vdW-DF-cx gives Au2P2TeSe3 (space group P1, triclinic) a formation energy of 0.09 eV per atom.

BLYP gives NiRuMo2 (space group I4/mmm, tetragonal) a formation energy of -0.02 eV per atom.

PET-MAD-S 1.6 (machine-learned potential) gives Pt3Ta (space group P4/mmm, tetragonal) a formation energy of -0.44 eV per atom.

r2SCAN gives Ag2Lu2Ba2SeS5 (space group Cm, monoclinic) a formation energy of -1.84 eV per atom.

PBEsol gives RuNb3 (space group Immm, orthorhombic) a formation energy of -0.19 eV per atom.

HSE06 predicts that AgPd3Ca2 (space group R-3m, rhombohedral) has a formation energy of -0.68 eV per atom.

r²SCAN+D3(BJ) predicts that LaAuS3 (space group P21/m) (remark: doubtful: it includes the strain energy of another functional's geometry) has a formation energy of -1.33 eV per atom.

mBEEF gives BeMg7Se8 (space group P3m1, trigonal) (remark: doubtful: it includes the strain energy of another functional's geometry) a formation energy of -1.33 eV per atom.